Simulation summary

Calculations on MgTi2C (R3m) with rev-vdW-DF2 yield a ΔH_f of -0.50 eV/atom.

With HSE06, we obtain for Ti2NbPd (Fm-3m) a calculated energy gap of 0.00 eV.

Calculations on rhombohedral MgCN2 (R-3m) with r²SCAN+rVV10 yield a V/N of 10.8 Å³/atom.

With PBEsol, we obtain for orthorhombic CSi7 (Amm2) a B_0 of 102 GPa.